crystal, symmetry, theory, result
MgLaSi, "C2/m, No. 12", r2SCAN meta-GGA, lanthanum 5d density of states at the Fermi energy per eV per lanthanum atom 0.81; lanthanum 4f density of states at the Fermi energy per eV per lanthanum atom 0.037; silicon 3p density of states at the Fermi energy per eV per silicon atom 0.13
InPd3Sr3, "Cmcm, No. 63", r2SCAN meta-GGA, interband contribution to ε2 at 3 eV 6.8; interband contribution to ε2 at 5 eV 3.1
PtBa2Ge, "P2_1/m, No. 11", r2SCAN meta-GGA, formation enthalpy -0.8 eV/atom
In3La4Ge, "Pmm2, No. 25", r2SCAN meta-GGA, In 5p orbital occupancy per atom 2.2; normalized first moment of the occupied In 5p projected density of states about EF -1.42 eV; Ge 4s orbital occupancy per atom 1.4; normalized first moment of the occupied Ge 4s projected density of states about EF -8.13 eV; Ge 4p orbital occupancy per atom 2.9; normalized first moment of the occupied Ge 4p projected density of states about EF -1.92 eV
Bi6PtPd, "C2/m, No. 12", r2SCAN+rVV10, Pd 4d orbital occupancy per atom 9.3; normalized first moment of the occupied Pd 4d projected density of states about EF -3.61 eV; Pt 5d orbital occupancy per atom 9.0; normalized first moment of the occupied Pt 5d projected density of states about EF -3.75 eV; Bi 6s orbital occupancy per atom 1.8; normalized first moment of the occupied Bi 6s projected density of states about EF -11.11 eV
BiLi2Fr, "Pmmn, No. 59", r2SCAN+rVV10, electric field gradient Vzz at Fr -14.5 ×10²¹ V/m²; EFG asymmetry (Fr) 0.37; electric field gradient Vzz at Li 0.23 ×10²¹ V/m²; EFG asymmetry (Li) 0.01; unsigned quadrupole coupling constant (QCC) of Li 0.220 MHz; highest pure quadrupole resonance frequency of lithium 0.110 MHz
Al4AuCo3, "P4/mmm, No. 123", r2SCAN meta-GGA, μ_Au 0.05 Bohr magnetons; μ_Al -0.03 Bohr magnetons
Fe2Sr2OS2F2, "I4/mmm, No. 139", GW (G₀W₀@r2SCAN), calculated band gap 1.4 eV